DFT results

DFT-HSE06 gives a Ga–H defect pair (Ga_{Ge}–H_{i}) in diamond-cubic Ge in Fd-3m, cubic (at the measured lattice, charge 0, Cs but nearly C3v symmetry) a bond length H-Ge (at the defect, 64-site cell, one k-point) of 1.579 Å.